First-principles data

When a T-phase (P42/nmc) ZrO2 (101) film with 6 layers of metal ions and vacuum on both sides (indexed on a 3.6 × 3.6 × 5.2 Å cell, bare, doped with 1 Y for Zr and 1 interstitial H per 45 Å² cell, dopants in the middle layers) is calculated with r2SCAN+rVV10 (remark: not checked against measurements; the doped film is only metastable), the E_sol (bixbyite Y2O3 and H2O consumed, monoclinic ZrO2 released) is 0.139 eV per Y and the size of the change in the vacuum-level discontinuity caused by doping is 0.32 eV.
When a free-standing (101) film of 6 cation layers cut from tetragonal (P42/nmc) Hf0.5Zr0.5O2 (indexed on a 3.6 × 3.6 × 5.2 Å cell, Hf and Zr in alternate planes, bare, doped with 1 Y for Hf and 1 interstitial H per 45 Å² cell, dopants in the outermost cation layer) is calculated with r2SCAN+rVV10 (remark: not checked against measurements), the E_sol (bixbyite Y2O3 and H2O consumed, monoclinic HfO2 released) is -2.038 eV per Y and the change in vacuum-level offset upon doping (face nearer the dopants minus far face) is -1.33 eV.